DFT results

reconstructed OH-terminated amorphous InGaZnO₄ surface with 3.4 HCl/nm² added, recoil ejection of ZnCl from the surface, 5.227 eV recoil of ZnCl as a whole along the outward surface normal, 2 Zn-O bonds to the surface, Zn 1.08 Å below the highest atom, 1.16 nm² cell, 0 K, single trajectory, departing fragment = kicked atoms plus any ligands still attached, minus any atoms that broke away by r2SCAN molecular dynamics (remark: may be off, as the trajectory didn't conserve energy well; a learned potential made the glass) -> maximum decelerating force on the outgoing fragment 2.88 eV/Å, rise of the departing fragment at the greatest force 1.19 Å
hydroxylated monoclinic ZrO₂(1̄11) with 4.5 bridging OH per nm², recoil ejection of Zr from the surface, kick along the outward normal to the Zr atom, which has 6 Zr-O bonds to the surface and lies 2.05 Å below the highest atom, 1.33 nm² cell at 0 K, one trajectory after a recoil of 23.0 eV, the departing fragment being the kicked atoms with any ligands that hung on them, less any that have broken away by r2SCAN molecular dynamics (remark: may be off, as the trajectory didn't conserve energy well) -> maximum decelerating force on the outgoing fragment 10.37 eV/Å, rise of the departing fragment at the greatest force 2.16 Å
pristine Cu(111) after an uptake of 4.6 N atoms nm⁻², recoil ejection of CuN from the surface, outward-normal kick to the whole CuN group incl. shared ligands, 8 Cu-Cu, 1 Cu-N and 3 N-Cu bonds to the surface, Cu 0.27 Å below the highest atom, 0.66 nm² cell, 0 K, single trajectory at 8.228 eV recoil, departing fragment = kicked atoms plus ligands still attached, minus any that broke away by r2SCAN molecular dynamics -> maximum decelerating force on the outgoing fragment 4.60 eV/Å, rise of the departing fragment at the greatest force 1.36 Å
β-Si3N4(0001) with 6.0 Cl and 6.0 NH per nm², recoil ejection of SiCl from the surface, kick along the outward normal to the group SiCl as a whole, which has 3 Si-N bonds to the surface and whose Si lies 1.80 Å below the highest atom, 1.50 nm² cell at 0 K, one trajectory after a recoil of 33.22 eV, the departing fragment being the kicked atoms with any ligands that hung on them, less any that have broken away by r2SCAN molecular dynamics -> maximum decelerating force on the outgoing fragment 9.02 eV/Å, rise of the departing fragment at the greatest force 1.04 Å